First-principles data

Crystal & Symmetry & Theory & Remark & Magnetic moment [μB/atom] & measured \\
\hline
Y(OH)Se & P3m1 & r2SCAN+rVV10 & - & 0.0 & - \\
YInN2 & R-3m & r2SCAN & - & 0.0 & - \\
LaCo4B & P6/mmm & PBE & - & 0.6 & saturation moment per atom 0.533 μB (CeCo4B type) \\
As2TeSeS & P1 & r2SCAN+D4 & - & 0.0 & - \\
KCuFe2S4 & P2 & r2SCAN & - & 0.0 & - \\
Bi2CoFeO6 & I4mm & PBE+U & - & 0.0 & - \\
SbPO4 & P21/m & r2SCAN+rVV10 & - & 0.0 & - \\
SrV2F12 & P-4m2 & r2SCAN+rVV10 & - & 0.0 & - \\
GdScCl6 & R-3 & r2SCAN & - & 0.9 & - \\
CoSe & P4/nmm & PBEsol & - & 0.0 & - \\
NaAlTe2 & Pna2_1 & HSE06 & - & 0.0 & - \\
CoMnF4 & I4_1md & r2SCAN+U & - & 0.0 & - \\
CsVI3 & P6_3/mmc & r2SCAN & - & 0.0 & - \\
antifluorite dicalcium stannide & - & r2SCANh & - & 0.0 & - \\
Zr5Ga3 & P6_3/mcm & r2SCAN & - & 0.1 & - \\
Tl2MnGeTe4 & I-42m & PBE & - & 0.0 & - \\
KNi2TeSe & P4/mmm & r2SCAN & the magnetic order is undecided & 0.4 & - \\
YMnCo4 & Cmmm & r2SCAN & - & 1.6 & - \\
PbLa4I5 & C2/m & r2SCAN & - & 0.0 & - \\
YbNi4P2 & P4_2/mnm & r2SCAN & - & 0.0 & - \\
B20 PtAl & P213 & r2SCAN+rVV10 & - & 0.0 & - \\
KCu2VS4 & Ama2 & r2SCAN+D3 & - & 0.0 & - \\
BaIn2As2 & R-3m & PBE & - & 0.0 & - \\
CsMg2Zn2P3 & P4/mmm & r2SCAN & - & 0.0 & - \\